Calculated properties

Formula & Space group & System & Method & Result \\
\hline
Hf2ZrTaFe8 & P3m1 & - & r2SCAN & DOS within ~0.4 eV of E$_F$ 0.595 states/eV per atom; electron spin polarization in an energy window around E$_F$ 8.94 %; largest local spin magnetic moment μ$_{spin}$ 2.596 μB \\
MgPt2Zn2Ga2 & R-3m & Ni substituting for Pt, 1 in 8 & r2SCAN & cell parameter a 4.305 angstrom; c 20.48 angstrom; average distance from the dopant site to its 11 nearest neighbors 2.657 angstrom; ΔV$_{atom}$/V$_{atom}$ -1.445 % \\